{"compound": "C on Ga's site with added H near the interface of Al2O3 on GaN(0001)", "system": "1.3 Å from the Al2O3/Ga-face GaN(0001) interface (interface 1), on the GaN side", "method": "r²SCAN", "remark": "one site in one model; not checked against measurements", "H binding energy, interstitial reference 5.1 Å into the GaN (positive = bound), n-type limit with EF at the GaN CBM [eV]": 3.59}